Calculated properties

In-Sb hydrolysis step in acidic wet etching of InSb (modeled by the In(OH)2(H2O)-SbH2 cluster) with aqueous H3O⁺, explicit solvation by 3 extra waters, 1 molar etchant, hydrolytic mechanism; ωB97M-V/SMD//B3LYP-D4 (remark: this method missed its lab check; the metal has fewer neighbors than in many solids, so may react far more easily than its film; the metal may hold too few waters; ωB97M-V's barriers on metals are below measured ones); log10(k_Eyring/s⁻¹) per bond at 25 °C with 1 mol/L etchant -10.6
Zn monomer on Ag(111), no reaction with the surface; RPBE (remark: the same calculation in r2SCAN+rVV10 missed its lab check); Eb = E_slab + E_atom − E_slab+atom 0.35 eV
Si3H8* → SiH3SiH2* + SiH3* on the (111) face of NiSi, Ni/Si-terminated, with 6.9 Cl nm⁻² preadsorbed, supercell area of 1.16 nm²; optB88-vdW//rev-vdW-DF2 (remark: the same calculation in rev-vdW-DF2 missed its lab check on clean surfaces' barriers; an adsorbed state may be short-lived); activation energy from the adsorbed reactant 2.17 eV
gaseous NHF, name: fluorohydridonitrogen; binary-encounter-Bethe (BEB) theory on G0W0 levels//ωB97X-D3(BJ) (remark: not checked against measurements); peak position of the electron-impact ionization cross section 104 eV
Langmuir–Hinshelwood step RhCl(PF3)2* + Al* → Rh(PF3)2* + AlCl* on the (111) surface of Rh precovered with 11.4 Al per nm², supercell area of 1.57 nm²; harmonic transition-state theory on rev-vdW-DF2 (remark: this method missed its lab check on clean surfaces' barriers; the surface itself rearranges; the layer rearranges into a lower form than its reference; an adsorbed state may be short-lived; it may split as it lands; the layer has a lower arrangement that the search missed; the layer rearranges into a higher form than its reference, and a lower one may exist; the search may have missed a lower arrangement of the layer; no saddle, as the path falls straight to the products; may be too fast, as any rise to the separated fragments isn't counted); common logarithm of the rate constant of the forward reaction in s⁻¹ per site, at 200 °C and unit coverages 10.8; common logarithm of the rate constant of the forward reaction in s⁻¹ per site, at 300 °C and unit coverages 11.1; common logarithm of the rate constant of the forward reaction in s⁻¹ per site, at 400 °C and unit coverages 11.3
a-In-Zn-O (cation ratio In:Zn = 1:5), O atom (neighbours Zn at 1.98 Å (which has 4 O), Zn at 2.01 Å (4 O), Zn at 2.02 Å (4 O), Zn at 2.14 Å (4 O), Zn at 2.24 Å (4 O); 2.37 Å from the defect) at an O vacancy (charge +2; the missing O was bonded to 4 Zn; nearest metals Zn at 1.7 Å, Zn at 2.4 Å, Zn at 2.7 Å, Zn at 2.9 Å and In at 3.1 Å); HSE06 on r2SCAN geometries (remark: such values missed their lab check; a learned potential made the glass; includes a lasting rearrangement of the glass); ¹⁷O QCC (C_Q) 1.71 MHz; EFG asymmetry parameter η 0.72
uncovered (111) face of CoSi2 with a terminal silicon–cobalt–silicon trilayer, surface Si atom (bonded to 3 Co and Si, and to Hf of the adsorbate; level with the adsorbate-free surface's top heavy atom) beside intact adsorbed HfI4, surface coverage 0.91 nm⁻²; r2SCAN ΔSCF on r2SCAN+rVV10 geometries (remark: its lab check passed, but had no case like this; at best metastable, as a reacted form is lower); EB(Si 2p3/2) (EF = 0, calibrated to one experimental line) 98.73 eV; Si 2p3/2 binding energy shift relative to the substrate peak -0.65 eV; initial-state contribution to the Si 2p3/2 core-level shift relative to the substrate peak -0.37 eV; Si 2p3/2 final-state shift vs. the substrate line -0.28 eV
α-Al2O3 in R-3c, Zn-Si pair (Zn_Al–Si_Al), charge -1, spin 1/2, about C1 symmetry, nucleus: Al with 6 O at 1.84 to 1.97 Å, 3.37 Å from the atom with the most spin; HSE06 (remark: this charge is never the stable one; the isotropic part lacks core polarization); a_iso(²⁷Al) 18.2 MHz; axial part b of the aluminum-27 hyperfine interaction (A∥ = A_iso + 2b) 1.09 MHz
diamond-cubic Ge in Fd-3m, Bi on Ge's site next to Bi on Ge's site, in its lowest form at each charge; DD-r2SCAN; lowest principal value of the force dipole tensor at defect charge q = 0 (positive when it dilates the crystal) 12.7 eV; median of the three elastic dipole tensor eigenvalues for the defect with charge 0 (positive when the crystal tends to expand) 16.0 eV; maximum eigenvalue of the elastic dipole tensor Pij for q = 0 (positive = expansive) 16.0 eV
polar orthorhombic (Pca21) HfO2 with Y on 6.25% of the cation sites and compensating vacancies on 1.56% of the O sites, (001) thin film, in-plane biaxial strain -2%, one Hf30Y2O63 quasirandom supercell, homogeneous ferroelectric switching along the Pbcm path in which O²⁻ penetrates the cation planes; r2SCAN (remark: the same calculation in r2SCAN+rVV10 missed its lab check; real films switch at far lower fields); intrinsic coercive field for forward switching, from the steepest slope of the energy path 22.1 MV/cm; ideal coercive field from the steepest point of the switching energy profile, backward 21.6 MV/cm
InAs(110) (clean surface), C atom (in C2H6In; bonded to 3 H and In; one of 2 alike) of the adsorbed product of the step InMe3 → InMe2* + Me*, surface coverage 0.64 nm⁻²; HSE06 ΔSCF on r2SCAN+rVV10 geometries (remark: not checked against measurements; the product may have lower forms); C 1s XPS chemical shift vs. gas-phase In(CH3)3 (C bonded to 3 H and In) -0.86 eV
polar orthorhombic Hf0.75Zr0.25O2 with Ti substituting for 3.12% of the cations, all stresses relaxed to zero, one SQS model Hf23Zr8TiO64, homogeneous (not domain-wall) switching with polar and spacer layers swapped; r2SCAN+rVV10 (remark: another path to the same state is lower); volume per cation site at the transition state 35.29 Å3; computed bandgap (at the transition state) 3.89 eV
N diffusion along the coincidence interface of Cu(111) with bcc Ta(110), matched at 14:10 surface cells, rotated by 10.2°, Ta strained by 3.1% and -2.7%; r2SCAN (remark: this method missed its lab check; an idealized interface; the defect probably lies lower away from the interface); Q = E_f + Em along [-101] (E_f = 0 if no defect must form) 1.44 eV; Q = E_f + Em along [1-21] (E_f = 0 if no defect must form) 1.44 eV; activation energy in the easiest direction minus the bulk value 0.37 eV; segregation-corrected activation energy difference, Qgb + E_seg − Q_bulk (easiest direction) -4.13 eV
reaction Pt(CH3)3(Cp)* → Pt(CH2)(CH3)2(Cp)* + H* on Si-terminated PtSi(011) (axes b < a < c) precovered with 15.8 Si per nm², supercell area of 1.58 nm²; harmonic transition-state theory on optB88-vdW//rev-vdW-DF2 (remark: the same calculation in rev-vdW-DF2 missed its lab check on clean surfaces' barriers; the search may have missed a lower arrangement of the layer; may be too fast, as any rise to the separated fragments isn't counted); base-10 logarithm of the forward reaction rate constant in s⁻¹ at 200 °C -5.0; base-10 logarithm of the forward reaction rate constant in s⁻¹ at 300 °C -1.9; base-10 logarithm of the forward reaction rate constant in s⁻¹ at 400 °C 0.2; base-10 logarithm of the reactive sticking coefficient at 300 °C -13.5
HF2⁻ cleavage of Si-C in Si(OH)3-C2H5(aq), a cluster model of a low-κ film as made or after plasma, explicit solvation by 3 further H2O, 1 mol dm⁻³ etchant, by an associative mechanism; LC-ωPBE-D3(BJ)/SMD//B3LYP-D4 (remark: this method missed its lab check); G(reactant complex) − G(separated reactants) at 25 °C 13.9 kJ mol⁻¹; G(TS1) − G(separated reactants) for Si–F formation at 25 °C 70.9 kJ mol⁻¹; ΔG(separated reactants → intermediate adduct) at 25 °C 56.2 kJ mol⁻¹; G(TS2) − ΣG(isolated reactants) for Si–C bond breaking with H transfer at 25 °C 165.0 kJ mol⁻¹; ΔGPC relative to isolated reactants (T = 25 °C) -86.3 kJ mol⁻¹
hydroxylated bixbyite In2O3(111) surface with a bridging OH density of 3.4 nm⁻², reaction O-H* + SiH2(NEt2)2 → O-SiH2(NEt2)* + HNEt2 (first ligand exchange), 1.78 nm² supercell; rev-vdW-DF2//r2SCAN+rVV10 (remark: not checked against measurements); net reaction energy including product desorption, from separated reactants to separated products -0.90 eV; reaction energy for the lowest-energy site found, between separated reactants and separated products -1.09 eV; E_rxn with the gaseous product still adsorbed, relative to the separated reactants -1.14 eV; energy of desorption of the gaseous product 0.24 eV
ScAl7N8 in Cm, Li-for-Sc substitution (Li_Sc), ordered compound, μi set to the pure elements; HSE06 (remark: a hybrid suits this metal reservoir poorly; not checked against measurements); formation energy at the VBM for charge state -2 9.68 eV
otherwise uncovered GaP(110), reaction AsH2* → AsH* + H* (decomposition of an adsorbed fragment; the group's H moves to a surface P atom that is three or more bonds from its site, and its As atom bonds to a surface P atom that is three or more bonds from its site) at two bonded surface atoms (Ga-AsH2 and P-H), cell area 1.25 nm²; r2SCAN+rVV10 (remark: this method missed its lab check on barriers; the saddle may be that of another motion); activation energy 1.49 eV; reverse barrier 0.03 eV
hexagonal GeO2, P-Hf pair (P_Ge–Hf_Ge), charge +1, C1 symmetry, local vibrational mode: the 2nd highest of 9, mainly a stretch of O-P; PBEsol at r2SCAN's lattice (remark: its lab check passed, but had no case like this); ν_harm 1061 cm-1
a single Al adatom on bare anatase TiO2(101); transition-state theory on r2SCAN+rVV10 (remark: this method missed its lab check on barriers; the adatom is metastable, as it's lower once it enters or rearranges the surface; it lies within the top layers, so is no ordinary adatom; the program warned about an electronic state); hopping rate per path in the second easiest direction at 25 °C 2.4e-26 s⁻¹; hopping rate per path in the second easiest direction at 100 °C 2e-18 s⁻¹; hopping rate per path in the second easiest direction at 250 °C 2.2e-09 s⁻¹; hopping rate per path in the second easiest direction at 400 °C 0.00023 s⁻¹
Cu(Me-amd) adsorbed on Al-terminated θ-CuAl2(001) precovered with 6.2 C2H5 per nm², 1.46 nm² cell, Me-amd: N,N'-dimethylacetamidinate; rev-vdW-DF2 (remark: this method missed its lab check on clean surfaces; the surface itself rearranges; the layer rearranges into a higher form than its reference, and a lower one may exist; the layer has a lower arrangement that the search missed); adsorption energy E_ads (negative = bound) -2.52 eV
missing O atom near the interface of an Al2O3 film on In0.5Ga0.5As(110), 2.5 Å into the amorphous Al2O3 from interface 2, the lower (110) face of In0.5Ga0.5As against Al2O3, at a site bonded to 3 Al; HSE06 (remark: one site in one model; includes a wider rearrangement of the stack; not converged with the cell's size; a lower structure may be missing; this method missed its lab check; includes rebonding); offset ΔQ of the potential energy minima in the configuration coordinate diagram, +2/0 18.1 amu^½ Å
antipolar orthorhombic HfO2 (space group Pbca) doped with La on 12.5% of cation sites and compensating vacancies on 3.12% of O sites, dopants filling successive adjacent cation planes stacked along the polar-phase b axis, Hf28La4O62 supercell, cell shape and volume relaxed to zero stress; PBEsol (remark: not checked against measurements); shortest cell edge in the pseudocubic setting 5.082 Å; second-longest pseudocubic lattice parameter 5.125 Å; longest pseudocubic lattice parameter 5.255 Å
SiH3 on Ru/Si-terminated RuSi(110) (CsCl type) with 8.2 Cl/nm² precoverage, supercell area of 0.97 nm²; rev-vdW-DF2 (remark: the surface itself rearranges; the layer has a lower arrangement that the search missed; the search may have missed a lower arrangement of the layer); q_Bader(ads) 0.33 e; adsorption-induced work function shift Δφ -0.08 eV; harmonic ν_max of the adsorbate 2190 cm-1
MgO in Fm-3m, F on O's site next to Ga on Mg's site, charge +1, spin 1/2, about C4v symmetry, nucleus: O with 1 Ga at 1.94 Å and 5 Mg at 2.15 Å, 1.94 Å from the atom with the most spin; r2SCAN on HSE06 geometries (remark: this charge is never the stable one; in a test radical the isotropic part was over 25% off the all-electron value); isotropic hyperfine parameter a for ¹⁷O -27.8 MHz; ¹⁷O anisotropic hfi parameter (A∥ − a)/2 -3.53 MHz
Ru(0001), with a quarter layer of O in hcp hollows (2×2), surface O atom (bonded to 2 Ru, and to Si of the adsorbate; 0.6 Å above the adsorbate-free surface's top heavy atom) beside reacted SiH2(NEt2)2 (split into C8H20N2Si (on O and Ru) and 2 × H (on Ru)), coverage 0.57 per nm²; r2SCAN on r2SCAN+rVV10 geometries (remark: other products may be lower); initial-state Bader charge of O (no core hole) -1.27 e; atoms-in-molecules (AIM) charge on O with the core vacancy present and its charge counted -0.85 e
atomic Co adsorbed on Al/Co-terminated CoAl(110) precovered with 4.4 AlCl per nm², supercell area of 0.91 nm²; rev-vdW-DF2 (remark: this method missed its lab check on clean surfaces; the program warned about an electronic state); coverage-induced change in adsorption energy from the clean surface (positive if weaker) -0.46 eV
baddeleyite-type HfO2, S-Ca pair (S_O–Ca_Hf), charge +2, on the O site with 3 Hf at 2.04 to 2.14 Å, atom: S with 2 O at 1.65 to 1.67 Å, 4 Hf at 2.46 to 3.24 Å and 1 Ca at 2.82 Å, part of the defect; PBEsol ΔSCF on r2SCAN geometries (remark: such values missed their lab check, which had only other elements); S 2p core-level binding energy shift relative to substitutional S on the O site in charge state 0 4.72 eV
α-cristobalite SiO2(101) surface with 4.9 single silanol groups per nm², band of the O-H stretch of weakly hydrogen-bonded OH bonded to Si (2 modes per cell) at the reacting site before the step O-MoCl4* + BEt3 → O-MoEtCl3* + BEt2Cl (earlier: MoCl5 binds at O-H and loses Cl as HCl), 1.6 nm² surface cell; rev-vdW-DF2 (remark: not checked against measurements); integrated IR absorption intensity per cell, polarised along the surface normal 160 km/mol
GaAlSb2 in P-4m2, Ag in an interstitial position (Ag_i), ordered compound, μi set to the pure elements; rev-vdW-DF2 with HSE06 band edges (remark: a lower state may be missing; not checked against measurements); formation energy (EF = Eg/2) 1.29 eV; favoured charge state with the Fermi energy at the middle of the band gap 1 e
interstitial B at the coincidence interface of Al3Sc(111) with Si-terminated 3C-SiC(111), one solute atom per 1.16 nm², matched at 4:13 surface cells, rotated by 13.9°, SiC strained by 4.1% and 4.1%; r2SCAN (remark: not checked against measurements; an idealized interface, with no sites tried inside the SiC; the conductor would break within itself first; includes a transfer of charge that parted faces wouldn't have); free-surface segregation energy from an interstitial site in bulk Al3Sc (negative if bound), solute on the SiC fracture surface -2.00 eV
amorphous multicomponent oxide with In, Ga and Zn cations in a mole ratio of 2:3:1, O atom (bonded to 2 In and 2 Zn; 3.08 Å from the defect) at an O vacancy with one H 2.5 Å away (charge -1; as H on metal; the missing O was bonded to 2 Ga and 1 Zn; the metals nearest to the vacant site are Ga at 1.4 Å, Zn at 1.6 Å, Ga at 2.9 Å, Ga at 3.4 Å and Zn at 3.4 Å); r2SCAN (remark: such values missed their lab check; a learned potential made the glass; metals trap two of the electrons, and in HSE06 such forms are almost never as stable as charge +1; the sign means little, as η is near 1); ¹⁷O QCC (C_Q) -1.47 MHz; EFG asymmetry parameter η 0.91